Simulation summary

Li₄AgInSn₂ (R-3m)
functional: TPSS
computed band gap: 0.00 eV